1. RP-phase Sr$_{5}$Ti$_{4}$O$_{13}$ with 2 of its Ti exchanged for Al and 1 O removed, per 2 formula units, lowest arrangement found, stress-free, space group C2, the ideal Ruddlesden-Popper cell's axes a ≤ b: DFT-PBEsol (remark: not checked against measurements; the cell is polar, so this may be a frozen ferroelectric's response; includes local shifts around the defects) P$_{ionic}$ from formal oxidation states 3.3 μC cm⁻²
2. regular network O atom close to the interface of amorphous Al$_{2}$O$_{3}$ on amorphous In$_{3}$GaZn$_{2}$O$_{8}$, 2.0 Å into the amorphous Al2O3 from interface 1, total charge +1, reaction: O-H → H on another O, sought towards the channel's middle: DFT-HSE06 (remark: one path at one site in one model; not checked against measurements) E$_{a}$,fwd 1.14 eV, E$_{a}$,rev 1.49 eV, energy difference between final and initial states, E$_{f}$ − E$_{i}$ -0.35 eV